Relaxed structures from a DFT study of Ga on As's site near the interface of Al2O3 on cation-terminated In0.5Ga0.5As(001)

They can include metastable forms and reference structures, such as a clean host or a free molecule. Learned potentials proposed many of the starting structures, and made any amorphous part.

A periodic cell (Al58As47Ga29H2In28O98), relaxed in HSE06:
262
Lattice="11.849 0 0 0 11.7451 0 0.4268 0.5867 31.418" pbc="T T T"
In 6.513 5.661 0.028
In 0.503 0.128 0.075
Ga 9.09 3.156 0.079
O 7.873 10.609 0.125
Ga 2.669 3.342 0.231
In 11.429 6.656 0.277
In 6.153 0.087 0.459
Ga 8.977 9.3 0.842
Ga 2.936 9.202 0.854
As 4.388 4.775 1.523
As 10.28 4.737 1.641
As 7.651 1.846 1.667
As 7.54 7.495 1.748
As 1.69 1.715 1.827
As 1.54 7.536 1.853
As 10.558 10.812 1.876
As 4.441 10.672 2.015
In 0.065 3.266 3.127
In 5.924 3.308 3.084
Ga 9.043 0.408 3.227
Ga 3.107 6.133 3.19
Ga 8.918 6.108 3.225
In 6.022 9.005 3.281
Ga 3.024 0.41 3.397
In 0.099 9.2 3.354
As 1.702 4.68 4.643
As 7.649 10.588 4.623
As 4.466 1.853 4.743
As 10.338 1.884 4.724
As 7.541 4.671 4.663
As 10.323 7.616 4.668
As 4.345 7.654 4.721
As 1.681 10.676 4.832
In 6.052 0.292 6.133
In 0.118 6.18 6.12
In 6.01 6.192 6.121
Ga 8.989 9.126 6.118
Ga 3.056 3.29 6.2
Ga 8.913 3.258 6.166
Ga 3.042 9.172 6.202
In 11.928 0.461 6.269
As 7.604 1.76 7.65
As 4.46 4.74 7.617
As 10.291 4.75 7.577
As 1.691 7.675 7.594
As 7.569 7.704 7.583
As 4.421 10.636 7.642
As 10.343 10.596 7.609
As 1.66 1.963 7.808
Ga 3.072 6.224 9.036
Ga 8.915 6.199 9.016
Ga 8.973 0.275 9.096
Ga 3.052 0.351 9.127
In 5.993 3.227 9.11
In 11.937 9.117 9.064
In 6.007 9.151 9.102
In 11.755 3.461 9.306
Ga 1.971 4.687 10.524
As 7.623 4.702 10.544
As 4.482 7.608 10.534
As 10.316 7.613 10.493
As 1.675 10.569 10.544
As 4.456 1.736 10.618
As 10.322 1.704 10.598
As 7.642 10.539 10.573
Ga 3.019 9.007 11.923
In 6.056 0.249 12.047
Ga 8.931 3.173 12.016
In 11.724 6.008 11.978
Ga 8.97 9.029 12.032
In 11.961 0.267 12.075
Ga 3.078 3.222 12.089
In 6.043 6.134 12.063
As 1.661 7.46 13.38
As 4.391 10.451 13.363
As 1.698 1.768 13.526
As 7.619 1.75 13.524
As 4.513 4.609 13.549
As 10.356 10.455 13.478
As 10.312 4.545 13.579
As 7.666 7.558 13.57
Ga 3.083 11.948 14.782
Ga 3.08 6.058 14.909
In 6.004 9.107 14.89
Ga 9.021 11.983 14.893
In 11.839 8.888 14.974
In 6.018 3.147 15.074
In 11.963 3.167 15.108
Ga 9.017 6.042 15.08
As 1.599 10.613 16.194
As 7.47 10.731 16.305
As 4.511 1.425 16.357
As 4.506 7.53 16.36
As 10.384 1.552 16.492
As 1.78 4.677 16.486
As 7.676 4.517 16.57
As 10.414 7.404 16.66
Ga 2.916 9.008 17.418
Ga 8.777 9.077 17.487
Ga 3.08 2.875 17.642
In 6.416 6.419 17.797
In 0.43 0.452 18.001
Ga 8.903 2.782 18.026
O 1.545 7.965 18.169
In 6.102 0.366 18.288
In 0.519 6.158 18.302
O 7.394 8.131 18.378
O 1.625 2.088 18.588
O 7.858 1.468 18.935
O 4.343 3.314 18.953
H 9.694 3.648 19.044
O 2.845 9.992 19.084
O 8.778 10.127 19.108
O 3.384 6.002 19.519
O 4.367 0.682 19.611
Al 1.381 8.961 19.593
Al 7.248 9.27 19.744
O 5.759 10.236 19.662
O 0.742 4.6 19.761
Al 4.589 4.819 19.797
O 6.075 5.816 19.786
O 11.539 9.325 19.844
O 11.666 11.751 19.927
Al 1.178 2.933 20.074
Al 10.215 10.617 20.123
Al 4.069 10.77 20.143
O 11.821 6.942 20.465
Al 4.406 2.23 20.585
Al 8.04 1.463 20.755
O 11.497 2.481 20.829
O 6.305 2.199 20.901
Al 3.124 6.797 21.001
O 2.3 8.308 20.952
O 9.601 0.469 21.108
O 2.627 2.918 21.092
Al 0.489 5.495 21.243
O 7.225 8.19 21.183
Al 11.043 8.323 21.335
O 4.78 4.009 21.382
Al 6.225 6.697 21.353
O 9.623 9.511 21.397
O 8.602 3.082 21.498
Al 11.457 0.819 21.613
O 3.221 10.613 21.793
Al 10.329 3.267 21.946
Al 6.743 3.675 21.91
O 7.379 11.927 21.931
O 2.149 5.647 21.99
O 4.581 6.918 21.981
O 4.341 1.185 22.181
O 10.991 4.894 22.229
O 6.965 5.426 22.348
O 1.277 0.913 22.384
Al 3.099 4.071 22.439
O 9.929 7.374 22.465
Al 8.528 8.536 22.485
O 0.372 9.032 22.523
Al 2.188 9.243 22.464
Al 6.02 1.083 22.62
Al 9.017 11.485 22.803
Al 2.902 12.1 22.819
O 10.901 11.422 23.003
O 11.039 2.321 23.265
O 6.564 2.685 23.357
Al 10.317 6.016 23.485
O 1.637 3.737 23.609
O 2.914 8.094 23.626
O 8.585 9.949 23.65
O 4.185 4.755 23.695
Al 1.062 2.053 23.784
Al 3.833 6.556 23.798
O 7.629 7.679 23.824
Al 11.839 10.212 23.805
O 8.885 1.147 23.955
Al 7.322 5.976 24.031
O 1.823 10.322 24.054
O 8.985 5.17 24.239
O 6.214 0.457 24.385
O 2.825 1.279 24.358
O 11.78 6.351 24.442
Al 7.381 1.766 24.593
Al 1.213 5.1 24.725
O 5.294 6.809 24.741
Al 10.339 1.692 24.919
Al 8.201 8.939 25.085
Al 2.428 8.971 25.085
O 12.117 1.458 25.237
Al 5.061 4.684 25.246
O 6.825 4.795 25.242
O 2.655 5.938 25.246
O 11.053 9.559 25.233
O 6.38 9.551 25.393
O 9.498 7.569 25.548
Al 8.56 4.149 25.723
Al 11.426 7.77 25.7
O 10.264 3.37 25.801
Al 3.722 1.482 25.881
Al 5.419 8.165 25.89
Al 6.115 11.233 25.871
O 7.869 2.523 26.047
O 4.64 3.054 25.968
O 1.27 8.316 26.204
O 3.75 8.764 26.208
O 9.778 0.513 26.295
O 1.057 4.314 26.311
O 4.614 11.836 26.545
O 8.619 9.71 26.676
Al 10.314 10.516 26.689
Al 0.768 1.061 26.84
O 4.546 5.382 26.909
Al 2.637 5.12 27.016
O 2.421 1.502 27.12
Al 11.447 3.677 27.099
O 11.157 6.584 27.058
Al 9.393 6.671 27.057
O 6.586 7.488 27.087
O 12.125 11.188 27.059
O 6.982 12.065 27.222
O 8.727 5.069 27.255
Al 8.486 1.309 27.384
Al 2.623 8.109 27.591
Al 4.866 3.689 27.735
O 11.581 2.08 27.878
O 1.939 6.469 27.979
Al 7.649 8.861 28.023
Al 5.608 6.356 28.132
O 3.116 3.827 28.206
O 10.843 9.475 28.205
O 4.181 7.583 28.408
O 6.079 9.725 28.438
Al 5.439 12.142 28.356
O 4.929 2.121 28.474
O 8.748 2.704 28.527
O 6.264 4.646 28.482
Al 12.13 6.225 28.452
O 8.881 7.49 28.464
Al 0.393 10.423 28.609
Al 8.002 4.255 28.724
O 11.768 4.513 28.687
O 1.987 9.542 28.681
Al 3.1 1.974 28.753
O 9.263 12.1 28.851
O 3.735 11.923 29.137
Al 10.633 1.388 29.247
Al 5.212 8.586 29.424
Al 10.007 8.502 29.45
O 8.461 9.54 29.495
O 11.464 7.215 29.681
O 11.8 11.77 29.726
O 6.189 7.133 29.754
Al 3.05 10.495 29.753
Al 8.084 11.19 29.781
O 6.528 12.054 29.84
O 1.737 2.146 29.917
Al 0.653 3.551 30.018
O 8.314 4.78 30.443
O 10.9 2.692 30.557
O 4.198 9.401 30.581
H 4.149 3.284 30.687
O 1.499 4.668 31.057
O 10.453 8.829 31.175
O 2.17 10.807 31.239

A periodic cell (Al58As47Ga29H2In28O98, charge -1, net moment 1 μB), relaxed in HSE06:
262
Lattice="11.849 0 0 0 11.7451 0 0.4268 0.5867 31.418" pbc="T T T"
In 6.509 5.657 0.035
In 0.507 0.109 0.096
Ga 9.082 3.141 0.075
O 7.877 10.597 0.124
Ga 2.674 3.331 0.237
In 11.42 6.628 0.275
In 6.148 0.064 0.464
Ga 8.974 9.282 0.846
Ga 2.934 9.175 0.855
As 4.39 4.755 1.518
As 10.271 4.713 1.641
As 7.652 1.823 1.655
As 1.694 1.702 1.83
As 1.545 7.491 1.829
As 7.538 7.479 1.752
As 10.56 10.783 1.878
As 4.443 10.64 2.012
In 0.059 3.243 3.138
In 5.928 3.281 3.079
Ga 9.04 0.383 3.225
Ga 3.103 6.099 3.197
Ga 8.911 6.086 3.234
In 6.018 8.979 3.298
In 0.097 9.14 3.334
Ga 3.026 0.377 3.393
As 1.697 4.653 4.649
As 7.652 10.562 4.625
As 4.477 1.819 4.725
As 10.329 1.852 4.717
As 7.532 4.646 4.661
As 4.348 7.611 4.725
As 10.32 7.583 4.671
As 1.69 10.602 4.787
In 6.053 0.266 6.141
In 0.109 6.149 6.144
Ga 8.983 9.091 6.131
In 11.922 0.365 6.206
Ga 3.057 3.238 6.192
Ga 8.914 3.242 6.168
In 6.001 6.148 6.151
Ga 3.036 9.127 6.206
As 7.601 1.744 7.648
As 4.426 4.71 7.627
As 10.301 4.697 7.587
As 1.686 7.647 7.609
As 7.579 7.659 7.599
As 4.433 10.586 7.634
As 10.334 10.564 7.61
As 1.656 1.833 7.695
Ga 8.952 6.17 9.044
Ga 3.051 0.315 9.097
Ga 8.974 0.263 9.104
In 5.982 3.212 9.109
Ga 3.016 6.16 9.093
In 6.009 9.111 9.118
In 11.922 9.086 9.082
In 11.865 3.354 9.213
Ga 1.79 4.693 10.541
As 7.614 4.696 10.546
As 4.452 7.595 10.544
As 10.33 7.593 10.544
As 1.669 10.56 10.542
As 4.424 1.734 10.601
As 10.334 1.709 10.568
As 7.629 10.536 10.573
Ga 3.02 9.025 11.948
In 6.054 0.281 12.027
Ga 8.972 3.203 12.003
Ga 3.023 3.265 12.034
In 11.877 6.067 12.025
Ga 8.969 9.033 12.027
In 11.954 0.277 12.064
In 6.032 6.14 12.063
As 4.401 10.486 13.364
As 1.694 1.784 13.515
As 7.627 1.785 13.504
As 4.476 4.626 13.534
As 1.667 7.581 13.495
As 10.343 10.476 13.483
As 10.338 4.61 13.558
As 7.66 7.568 13.572
Ga 3.08 11.976 14.776
Ga 3.079 6.099 14.915
In 6 9.121 14.884
Ga 9.009 12.012 14.883
In 6.012 3.182 15.043
In 11.833 8.961 15.021
In 11.949 3.193 15.079
Ga 9.019 6.049 15.07
As 1.606 10.663 16.226
As 4.516 1.459 16.347
As 7.47 10.744 16.305
As 4.511 7.552 16.375
As 10.378 1.579 16.487
As 1.776 4.692 16.476
As 7.669 4.533 16.566
As 10.404 7.429 16.664
Ga 2.912 9.028 17.419
Ga 8.773 9.092 17.492
Ga 3.08 2.901 17.633
In 6.419 6.436 17.795
In 0.426 0.49 17.999
Ga 8.894 2.805 18.014
O 1.546 7.975 18.176
In 6.1 0.386 18.267
In 0.504 6.172 18.276
O 7.396 8.145 18.392
O 1.63 2.115 18.593
O 7.855 1.485 18.934
O 4.343 3.327 18.958
H 9.678 3.66 19.051
O 2.845 10 19.099
O 8.777 10.142 19.119
O 3.393 6.014 19.526
O 4.369 0.693 19.614
Al 1.382 8.969 19.597
Al 7.245 9.287 19.749
O 5.755 10.243 19.676
O 0.74 4.624 19.761
Al 4.598 4.832 19.797
O 6.085 5.827 19.793
O 11.541 9.342 19.855
O 11.667 11.767 19.93
Al 1.18 2.959 20.072
Al 10.218 10.632 20.122
Al 4.071 10.781 20.144
O 11.82 6.963 20.476
Al 4.405 2.244 20.578
Al 8.043 1.476 20.749
O 11.504 2.498 20.835
O 6.306 2.209 20.906
Al 3.127 6.809 21.003
O 2.301 8.317 20.961
O 9.605 0.486 21.111
O 2.627 2.934 21.094
Al 0.488 5.515 21.241
O 7.227 8.204 21.192
Al 11.045 8.34 21.342
O 4.784 4.022 21.384
Al 6.228 6.709 21.355
O 9.626 9.534 21.409
O 8.603 3.094 21.503
Al 11.461 0.83 21.606
O 3.224 10.626 21.802
Al 10.331 3.28 21.947
Al 6.744 3.688 21.91
O 7.383 11.937 21.928
O 2.15 5.659 21.995
O 4.584 6.929 21.987
O 4.341 1.204 22.18
O 10.991 4.908 22.23
O 1.278 0.925 22.386
Al 3.101 4.083 22.437
O 6.966 5.439 22.354
O 9.928 7.39 22.471
Al 8.528 8.55 22.488
O 0.375 9.044 22.531
Al 2.191 9.255 22.47
Al 6.022 1.097 22.609
Al 9.022 11.491 22.797
Al 2.906 12.116 22.816
O 10.906 11.436 23.006
O 11.04 2.339 23.272
O 6.566 2.696 23.358
Al 10.315 6.028 23.486
O 1.639 3.746 23.611
O 2.917 8.104 23.631
O 4.186 4.762 23.697
O 8.584 9.961 23.655
Al 1.058 2.064 23.784
Al 3.836 6.565 23.798
O 7.632 7.689 23.83
Al 11.841 10.224 23.809
O 8.889 1.151 23.953
Al 7.318 5.987 24.037
O 1.822 10.329 24.065
O 8.985 5.181 24.245
O 6.214 0.464 24.379
O 2.826 1.285 24.359
O 11.78 6.359 24.442
Al 7.384 1.77 24.585
Al 1.213 5.108 24.723
O 5.299 6.818 24.739
Al 10.339 1.696 24.919
Al 8.203 8.947 25.087
Al 2.427 8.976 25.09
O 12.118 1.461 25.236
Al 5.063 4.681 25.244
O 6.825 4.8 25.244
O 2.654 5.946 25.246
O 11.054 9.565 25.234
O 6.381 9.557 25.393
O 9.501 7.577 25.551
Al 8.559 4.152 25.724
Al 11.426 7.774 25.702
O 10.264 3.373 25.807
Al 3.725 1.482 25.881
Al 5.421 8.171 25.891
Al 6.118 11.241 25.865
O 7.871 2.525 26.038
O 4.642 3.053 25.966
O 1.27 8.318 26.208
O 3.751 8.766 26.21
O 9.779 0.516 26.295
O 1.058 4.315 26.308
O 4.617 11.835 26.541
O 8.62 9.715 26.676
Al 10.314 10.519 26.69
Al 0.773 1.058 26.837
O 4.545 5.381 26.903
Al 2.639 5.119 27.013
O 2.425 1.499 27.12
Al 11.452 3.672 27.1
O 11.158 6.58 27.055
Al 9.395 6.671 27.056
O 6.587 7.488 27.083
O 12.129 11.187 27.059
O 6.985 12.066 27.218
O 8.721 5.074 27.256
Al 8.486 1.316 27.386
Al 2.627 8.105 27.592
Al 4.865 3.687 27.734
O 11.583 2.073 27.875
O 1.94 6.466 27.977
Al 7.651 8.864 28.021
Al 5.608 6.357 28.13
O 3.117 3.826 28.202
O 10.848 9.47 28.2
Al 12.131 6.218 28.45
O 4.184 7.578 28.406
O 6.078 9.72 28.431
Al 5.445 12.139 28.356
O 4.931 2.118 28.468
O 8.71 2.708 28.52
O 6.254 4.65 28.482
O 8.88 7.492 28.461
Al 0.402 10.411 28.604
Al 7.991 4.261 28.726
O 11.772 4.506 28.686
O 1.996 9.538 28.678
Al 3.102 1.97 28.756
O 9.275 12.109 28.854
O 3.741 11.919 29.137
Al 10.666 1.362 29.255
Al 10.009 8.499 29.449
Al 5.216 8.582 29.422
O 8.468 9.546 29.485
O 11.464 7.21 29.674
O 11.817 11.749 29.729
O 6.194 7.132 29.751
Al 3.056 10.491 29.757
Al 8.096 11.195 29.784
O 6.535 12.048 29.835
O 1.731 2.133 29.908
Al 0.654 3.54 30.021
O 8.312 4.779 30.44
O 10.902 2.678 30.549
O 4.202 9.393 30.576
H 4.134 3.258 30.678
O 1.505 4.657 31.053
O 10.447 8.812 31.172
O 2.175 10.793 31.241

A periodic cell (Al58As47Ga29H2In28O98, charge -2), relaxed in HSE06:
262
Lattice="11.849 0 0 0 11.7451 0 0.4268 0.5867 31.418" pbc="T T T"
In 6.507 5.655 0.041
In 0.505 0.095 0.112
Ga 9.079 3.135 0.077
O 7.884 10.591 0.124
Ga 2.683 3.319 0.24
In 11.416 6.613 0.275
In 6.149 0.051 0.469
Ga 2.933 9.158 0.857
Ga 8.974 9.272 0.852
As 4.396 4.737 1.515
As 7.658 1.809 1.65
As 10.273 4.698 1.641
As 1.699 1.691 1.829
As 1.553 7.459 1.813
As 7.539 7.47 1.756
As 10.565 10.763 1.885
As 4.448 10.617 2.01
In 0.062 3.227 3.148
In 5.938 3.265 3.081
Ga 9.044 0.368 3.231
Ga 3.107 6.073 3.203
Ga 8.913 6.072 3.24
In 6.018 8.961 3.314
In 0.101 9.098 3.326
Ga 3.031 0.355 3.391
As 7.659 10.543 4.628
As 4.492 1.792 4.711
As 10.333 1.832 4.718
As 1.701 4.633 4.653
As 7.54 4.629 4.659
As 4.353 7.579 4.728
As 10.323 7.56 4.676
As 1.702 10.555 4.759
Ga 8.984 9.07 6.146
In 6.06 0.246 6.152
In 11.924 0.304 6.175
Ga 3.071 3.201 6.186
Ga 8.932 3.238 6.181
In 0.106 6.122 6.166
In 6.009 6.118 6.165
Ga 3.033 9.091 6.211
As 1.675 1.747 7.628
As 7.612 1.732 7.645
As 4.423 4.685 7.623
As 10.327 4.656 7.617
As 1.683 7.624 7.622
As 7.592 7.628 7.611
As 4.448 10.539 7.625
As 10.337 10.543 7.615
Ga 3.062 0.273 9.074
Ga 8.986 0.262 9.114
In 5.987 3.198 9.108
Ga 2.983 6.095 9.116
Ga 8.985 6.158 9.071
In 6.013 9.076 9.139
In 11.906 9.052 9.107
In 0.141 3.292 9.178
As 10.355 1.725 10.546
As 7.611 4.693 10.549
As 4.426 7.576 10.549
As 1.665 10.548 10.541
As 4.433 1.697 10.576
Ga 1.701 4.719 10.584
As 10.322 7.588 10.598
As 7.623 10.539 10.57
Ga 2.999 3.246 11.936
In 6.062 0.287 12.023
Ga 9.007 3.228 12.002
In 11.989 6.094 12.019
Ga 3.011 9.024 11.969
Ga 8.954 9.041 12.019
In 11.946 0.278 12.056
In 6.02 6.138 12.067
As 4.401 10.504 13.364
As 1.691 1.794 13.494
As 7.631 1.81 13.491
As 4.434 4.622 13.502
As 10.351 4.677 13.543
As 10.324 10.49 13.486
As 7.645 7.576 13.576
As 1.651 7.657 13.566
Ga 3.067 11.992 14.767
Ga 8.998 0.29 14.877
Ga 3.066 6.121 14.896
In 5.986 9.128 14.881
In 5.997 3.211 15.013
In 11.933 3.215 15.038
In 11.818 9.009 15.05
Ga 9.005 6.046 15.063
As 1.599 10.697 16.248
As 4.514 1.48 16.333
As 7.466 10.749 16.305
As 4.499 7.561 16.378
As 10.372 1.606 16.481
As 1.774 4.695 16.457
As 7.648 4.541 16.569
As 10.387 7.441 16.664
Ga 2.896 9.04 17.415
Ga 8.764 9.099 17.497
Ga 3.078 2.917 17.622
In 6.407 6.45 17.789
In 0.417 0.522 17.994
Ga 8.883 2.823 18.003
In 6.094 0.402 18.244
In 0.489 6.174 18.238
O 1.541 7.975 18.182
O 7.388 8.153 18.402
O 1.632 2.136 18.597
O 7.85 1.495 18.934
O 4.34 3.334 18.961
H 9.663 3.67 19.054
O 2.835 10.001 19.108
O 8.77 10.149 19.132
O 3.401 6.023 19.531
O 4.367 0.699 19.616
Al 1.375 8.965 19.602
O 5.743 10.241 19.69
O 0.736 4.644 19.758
Al 4.605 4.84 19.795
O 6.09 5.834 19.799
Al 7.235 9.296 19.752
O 11.538 9.356 19.865
O 11.662 11.781 19.93
Al 1.179 2.981 20.068
Al 10.216 10.642 20.12
Al 4.066 10.785 20.141
O 11.821 6.987 20.494
Al 4.401 2.252 20.57
Al 8.042 1.485 20.742
O 11.508 2.511 20.84
O 6.304 2.217 20.909
Al 3.129 6.818 21.004
O 2.301 8.325 20.97
O 9.605 0.502 21.115
O 2.624 2.946 21.096
Al 0.487 5.534 21.237
O 7.227 8.214 21.2
O 4.785 4.031 21.386
Al 6.229 6.718 21.356
Al 11.044 8.358 21.351
O 9.627 9.557 21.426
O 8.601 3.104 21.506
Al 11.463 0.837 21.597
O 3.223 10.637 21.809
Al 10.33 3.29 21.947
Al 6.742 3.698 21.908
O 7.383 11.946 21.927
O 2.151 5.669 21.999
O 4.585 6.938 21.994
O 4.339 1.22 22.18
O 10.991 4.92 22.228
O 1.276 0.934 22.388
Al 3.102 4.092 22.434
O 6.967 5.448 22.359
O 9.924 7.404 22.479
Al 8.525 8.563 22.492
O 0.375 9.058 22.54
Al 2.191 9.265 22.474
Al 6.022 1.109 22.599
Al 9.024 11.496 22.791
Al 2.906 12.131 22.812
O 10.909 11.451 23.012
O 11.038 2.358 23.28
O 6.565 2.706 23.358
Al 10.315 6.036 23.483
O 1.641 3.753 23.613
O 2.916 8.113 23.637
O 4.185 4.769 23.699
O 8.579 9.971 23.663
Al 1.054 2.073 23.782
Al 3.836 6.573 23.796
O 7.632 7.696 23.837
Al 11.842 10.238 23.815
O 8.889 1.155 23.951
Al 7.323 5.993 24.039
O 1.82 10.337 24.077
O 8.989 5.188 24.249
O 6.213 0.47 24.374
O 2.826 1.293 24.36
O 11.78 6.366 24.443
Al 7.384 1.774 24.579
Al 1.212 5.114 24.723
O 5.295 6.824 24.744
Al 10.338 1.699 24.916
Al 2.425 8.983 25.095
Al 8.202 8.952 25.09
O 12.118 1.463 25.235
Al 5.064 4.687 25.244
O 6.826 4.807 25.245
O 2.652 5.951 25.247
O 11.052 9.571 25.236
O 6.379 9.562 25.395
O 9.502 7.582 25.556
Al 8.56 4.155 25.726
Al 11.425 7.779 25.704
O 10.263 3.375 25.811
Al 3.726 1.485 25.88
Al 5.419 8.176 25.895
Al 6.118 11.248 25.86
O 7.872 2.527 26.032
O 4.645 3.057 25.963
O 1.268 8.321 26.212
O 3.749 8.771 26.215
O 9.779 0.517 26.293
O 1.057 4.317 26.307
O 4.617 11.837 26.538
O 8.619 9.719 26.678
Al 10.313 10.522 26.691
Al 0.775 1.058 26.835
O 4.544 5.383 26.901
Al 2.639 5.12 27.011
O 2.426 1.499 27.119
Al 11.454 3.671 27.102
O 11.159 6.578 27.054
Al 9.396 6.672 27.058
O 6.589 7.49 27.082
O 12.131 11.187 27.059
O 6.986 12.069 27.214
O 8.72 5.077 27.257
Al 8.487 1.32 27.384
Al 2.627 8.105 27.594
Al 4.865 3.687 27.732
O 11.581 2.069 27.872
O 1.94 6.466 27.977
Al 7.651 8.866 28.022
Al 5.61 6.357 28.129
O 3.117 3.825 28.197
O 10.85 9.468 28.197
Al 12.131 6.215 28.45
O 4.186 7.576 28.403
O 6.076 9.719 28.428
Al 5.448 12.138 28.357
O 4.931 2.117 28.463
O 8.695 2.708 28.516
O 6.252 4.651 28.479
O 8.88 7.494 28.461
Al 0.406 10.407 28.603
Al 7.987 4.262 28.728
O 11.776 4.502 28.687
O 1.999 9.537 28.678
Al 3.103 1.969 28.758
O 9.282 12.111 28.852
O 3.744 11.916 29.135
Al 10.68 1.352 29.258
Al 10.01 8.498 29.449
Al 5.218 8.58 29.421
O 8.47 9.55 29.479
O 6.198 7.131 29.748
O 11.464 7.208 29.67
O 11.823 11.739 29.731
Al 3.059 10.49 29.76
Al 8.104 11.198 29.786
O 6.541 12.046 29.833
O 1.726 2.123 29.898
Al 0.657 3.533 30.024
O 8.312 4.778 30.439
O 10.903 2.672 30.543
O 4.204 9.389 30.572
H 4.126 3.233 30.668
O 1.515 4.648 31.048
O 10.445 8.805 31.17
O 2.177 10.783 31.243
